(0001) face of bare cobalt, ordered monolayer of the amine C10H6F17N (R-NH2 → RNH2*, R = 1H,1H,2H,2H-perfluorodecyl), 2.72 molecules per nm², 1 per cell / optB88-vdW on rev-vdW-DF2 geometries (remark: not checked against measurements; uncertain by about 0.2 μB) / FM slab spin moment difference, coated minus uncoated -0.4 μB per molecule